Computed values

At the PBE0@PBE level, the (10$\bar{1}$0) facet of 2H-AsGa (17.5 Å thick layer) shows an electron affinity χ of 3.68 eV. Experiment gives AsGa (F-43m) an electron affinity of 4.07 eV (p-type).

According to PBE0@PBE, an atomically thin sheet of PtSe$_{8}$Sn$_{3}$ in C2/m (number of layers: 2) has an electron affinity χ of 4.54 eV.

At the PBE+D3(BJ) level, the (110) facet of BrRb in Pm$\bar{3}$m (16.8 Å thick layer) shows an electron affinity χ of 1.30 eV.

According to RPBE, the (11-20) surface of Sn2PbSeTe2 in P3m1 (8.8 Å film) has an electron affinity χ of 3.74 eV.

At the PBE+D3(BJ) level, an atomically thin sheet of InSbTe$_{3}$ in R3m (1 ML) (remark: doubtful) shows an electron affinity χ of 4.89 eV.

According to HSE06@PBE, the (010) facet of O$_{2}$Te in P2$_{1}$2$_{1}$2$_{1}$ (4.9 Å thick layer) has an electron affinity χ of 2.22 eV.

At the DFT (PBE) level, the (001) facet of monoclinic O$_{4}$WZn (10.0 Å thick layer) shows an electron affinity χ of 4.52 eV.

At the r2SCAN meta-GGA level, the (010) facet of monoclinic Ba$_{2}$BiO$_{6}$Ta (9.1 Å thick layer) shows an electron affinity χ of 3.35 eV.

At the r2SCAN+rVV10 level, a sheet of SbAsO4 in P21/m (1 layer) shows an electron affinity χ of 2.72 eV.

At the HSE06@PBE level, an atomically thin sheet of ordered Sb$_{2}$Se$_{1.5}$S$_{1.5}$ in Pmn2$_{1}$ (1 ML) (remark: doubtful) shows an electron affinity χ of 4.06 eV.

At the DFT (PBE) level, a (110) film of InAs (about 9 Å thick) shows an electron affinity χ of 4.02 eV.

At the r2SCAN meta-GGA level, the (100) surface of Cd5S3Se2 in I-4m2 (6.3 Å film) shows an electron affinity χ of 3.98 eV.

At the DFT (PBEsol) level, the (100) facet of Ag$_{2}$S in Cmcm (4.7 Å thick layer) shows an electron affinity χ of 3.55 eV. Measurements on Ag2S (P21/c) find an electron affinity of 3.66 eV.

At the PBE+D4 level, the (100) facet of CuNaSe in P4/nmm (8.1 Å thick layer) shows an electron affinity χ of 3.20 eV.

According to DFT-LDA, the (010) facet of Ge$_{2}$Sb$_{2}$Se$_{5}$ in Cm (5.6 Å thick layer) has an electron affinity χ of 3.86 eV.

At the DFT (PBEsol) level, an atomically thin sheet of S$_{2}$Zr shows an electron affinity χ of 5.35 eV.

At the DFT (PBEsol) level, the (001) surface of pyrite-type PtSb2 in Pa-3 (6.5 Å film) shows an electron affinity χ of 4.46 eV.

According to DFT-LDA, the (100) facet of ordered Ga$_{0.6}$Al$_{0.4}$As in Imm2 (8.1 Å thick layer) has an electron affinity χ of 4.10 eV.

According to r2SCAN+rVV10, an atomically thin sheet of BiSbSnTe$_{4}$ in C2/m (1 ML) (remark: doubtful) has an electron affinity χ of 4.18 eV.

According to HSEsol, the (010) facet of CGe$_{4}$Si$_{3}$Sn$_{2}$ in Cm (3.9 Å thick layer) has an electron affinity χ of 4.26 eV.

According to DFT (PBE), the (11$\bar{2}$0) facet of ordered SnS$_{0.5}$Te$_{0.5}$ in R$\bar{3}$m (4.3 Å thick layer) has an electron affinity χ of 3.63 eV.

According to HSE06@PBE, a (110) film of LiZnP (about 14 Å thick, with In for the outermost Li) has an electron affinity χ of 2.86 eV.

According to DFT (PBEsol), the (001) facet of K$_{3}$S$_{4}$Sb in I$\bar{4}$3m (11.5 Å thick layer) has an electron affinity χ of 3.62 eV.

According to DFT-LDA, an atomically thin sheet of BiSb$_{3}$Se$_{2}$Te$_{4}$ in Cm (1 ML) has an electron affinity χ of 4.63 eV.

According to DFT (PBE), the (100) surface of Si2CN4 in Aea2 (11.1 Å film) has an electron affinity χ of 2.83 eV.

According to HSE06@PBE, neutral antisite Se on the S sublattice (site 2 of 3) in a sheet of ordered WS$_{1.5}$Se$_{0.5}$ (36-atom host supercell) (remark: doubtful) has an electron affinity χ of 3.07 eV.

At the PBE+D3(BJ) level, Si substituting for As (site 3 of 3) in a sheet of Ge2AsP (11.1% Si) (remark: doubtful) shows an electron affinity χ of 4.80 eV.

At the PBEsol+D3(BJ) level, an atomically thin sheet of S$_{3}$Sb$_{2}$ shows an electron affinity χ of 4.69 eV.

At the DFT (PBE) level, an atomically thin sheet of BiBr$_{5}$ISb (remark: doubtful) shows an electron affinity χ of 4.33 eV.

According to PW91, the (100) facet of SeTe$_{5}$Zn$_{6}$ in C2 (19.1 Å thick layer) has an electron affinity χ of 3.67 eV.

At the DFT (PBE) level, the (110) surface of beta-Y2Si2O7 in C2/m (5.4 Å film) shows an electron affinity χ of 2.41 eV.

According to DFT (PBE), the (10-10) surface of wurtzite GaSb in P63mc (7.6 Å film) has an electron affinity χ of 4.03 eV. Measurements on GaSb (zinc blende, F-43m) find an electron affinity of 4.06 eV.